DFT results

Q: What does vdW-DF-C09 give for Ga at the Al position (10-fold site) in orthorhombic Al3FeSi2 [Pbcn, #60] (on 1 of 12 sublattice sites)?
A: The density of states within about 0.4 eV of the Fermi level is 0.260 states/eV per atom.